Calculated properties

| Crystal | Space group | System | Method | Remark | Result |
|---|---|---|---|---|---|
| LuTeH | #187 | - | r²SCAN | - | directional harmonic mean hole mass ⟨1/m_h*⟩⁻¹ 0.192 m₀ |
| SrLa2Sn2 | #127 | - | r²SCAN | - | D(E) averaged from about 0.4 eV below to about 0.4 eV above E_F 0.654 states/eV per atom |
| V2GaC | R3m | - | MACE-MPA-0 (machine-learned potential) | - | softest optical mode frequency at q = 0 (negative if unstable) 113.6 cm⁻¹ |
| In2Ga2Al2PN5 | #5 | - | PET-OMat-S (machine-learned potential) | - | enthalpy of formation -0.5 eV atom⁻¹ |
| CaHgSn | - | slab model of the (10-10) surface, roughly 8 Å in thickness, outermost Hg sites occupied by Au | GGA-PBEsol | - | D(E) averaged from about 0.2 eV below to about 0.2 eV above E_F 0.498 states/eV per atom |
| AgInSn | #160 | - | r²SCAN | - | cell length a 3.486 Å; c lattice constant 20.23 Å; crystal density 7.989 g/cc; average nearest-neighbor distance 2.918 Å; minimum interatomic distance 2.905 Å |
| Hf2TiS2Se4 | P-3m1 | V substituting for Hf, 1 in 8 | rVV10 | - | D(E) averaged from about 0.4 eV below to about 0.4 eV above E_F 0.366 states/eV per atom; spin polarization P close to the Fermi level 23.42 %; net magnetic moment of the simulation cell (spin only) 1.172 μ_B; maximum local spin moment 1.291 μ_B |
| ordered Si0.5Ge0.25Sn0.25 | #164 | neutral Si vacancy defect (next to 1 Ge and 3 Sn), relative to the pure elements, supercell of 32 atoms | r²SCAN | - | defect formation enthalpy ΔH_f 1.5 eV |
| Ti4NO | #109 | - | vdW-DF3-opt1 | - | D(E) averaged from about 0.4 eV below to about 0.4 eV above E_F 0.572 states/eV per atom |
| Tl2CrF6 | #164 | - | r²SCAN | - | enthalpy of formation -2.5 eV atom⁻¹ |
| Y5ScN6 | #12 | - | BEEF-vdW | doubtful: the gap is so narrow that the bands may be inverted | electron effective mass m* 0.17 m₀ |
| SrMg9Y2 | #166 | neutral antisite Mg on the Y sublattice, 48-atom supercell | r2SCAN+SOC | - | D(E) averaged from about 0.4 eV below to about 0.4 eV above E_F 0.699 states/eV per atom |
| (1 0 0) Na3CoO2 surface | #136 | d_slab = 9.3 Å | GGA-PBEsol | - | net magnetic moment μ 0.3 μ_B/atom |
| Ba2SrMnSO5 | #107 | - | r²SCAN | doubtful: it includes the strain energy of another functional's geometry | enthalpy of formation -2.2 eV atom⁻¹ |
| Mn3N | #187 | - | r²SCAN | - | cell length a 2.568 Å; c lattice constant 6.337 Å; crystal density 8.207 g/cc; average nearest-neighbor distance 2.059 Å; minimum interatomic distance 1.937 Å |
| ScTeI | Pmmn | sheet, 2 layers | HSE06+D3 | - | cleavage energy E_cl 0.2 J/m^2 |
| (0 0 1) Sc2ZrN3 surface | #71 | d_slab = 9.5 Å | r²SCAN | - | D(E) averaged from about 0.2 eV below to about 0.2 eV above E_F 0.312 states/eV per atom |
| Ga2ScAl3N4P2 | #8 | - | r²SCAN | - | V/N 14 A^3/atom |
| (0 0 1) NaMnSi2O6 surface | #15 | d_slab = 10.4 Å | HISS | - | valence band maximum below the vacuum level 7.9 eV |
| YPt2Ni3 | #191 | substitutional Lu on the Y site, sublattice concentration 1/6 | GGA-PBEsol | doubtful | spin polarization P close to the Fermi level -8.54 %; net magnetic moment of the simulation cell (spin only) 2.821 μ_B; maximum local spin moment 0.165 μ_B |
| AuCu6Sn5 | P-6m2 | neutral Cu vacancy (site 3 of 3), 36-atom cell | r2SCAN+SOC | - | D(E) averaged from about 0.4 eV below to about 0.4 eV above E_F 0.352 states/eV per atom |
| Pt2Ag3 | #139 | - | SevenNet-0 (machine-learned potential) | - | modulus of rigidity (Hill average) 25.80 GPa; VRH Young's modulus 72.85 GPa; elastic stiffness c11 227.7 GPa; elastic stiffness c12 80.38 GPa; elastic stiffness c13 119.1 GPa; elastic stiffness c33 154.9 GPa |
| BaTi5O11 | P21/c | neutral Ba vacancy, 68-atom cell | GGA-PBEsol | - | maximum local spin moment 0.347 μ_B |
| (1 0 0) BaEr2NiO5 surface | #71 | d_slab = 3.7 Å | GGA-PBEsol | - | average nearest-neighbor distance 2.136 Å; slab thickness d between the centres of the outermost atoms 2.705 Å; minimum interatomic distance 2.010 Å |